## Rb4Hg2O (110) (C2/m, no. 12), slab thickness = 4.1 Å
r2SCAN results
surface energy per unit area: 0.22 J m⁻²

## ZnWN2 (11-20) (P6_3/mmc, no. 194), slab thickness = 4.3 Å
mBEEF results
remark: doubtful: it includes the strain energy of another functional's geometry
surface energy per unit area: 2.37 J m⁻²

## Ag2Cu (001) (Fmmm, no. 69), slab thickness = 16.4 Å
SevenNet-l3i5 (machine-learned potential) results
surface energy per unit area: 0.82 J m⁻²

## TiNbMoZn (110) (P4mm, no. 99), slab thickness = 4.6 Å
BEEF-vdW results
remark: doubtful: it includes the strain energy of another functional's geometry
surface energy per unit area: 2.06 J m⁻²

## Ag4SiO4 (001) (P4_2/n, no. 86), slab thickness = 7.0 Å
vdW-DF3-opt2 results
remark: doubtful: it includes the strain energy of another functional's geometry
surface energy per unit area: 0.76 J m⁻²

## Hf2WTiC4 (R3m), (11-20) surface, 7.9 Å film
HSE12s results
remark: doubtful: it includes the strain energy of another functional's geometry
surface energy per unit area: 3.53 J m⁻²

## Hf5Zn (110) (P4/mmm, no. 123), slab thickness = 6.7 Å
HSE06 results
remark: doubtful: it includes the strain energy of another functional's geometry
surface energy per unit area: 1.79 J m⁻²

## NaCuBrI (11-20) (P3m1, no. 156), slab thickness = 6.5 Å
PET-OMAD-S (machine-learned potential) results
surface energy per unit area: 0.08 J m⁻²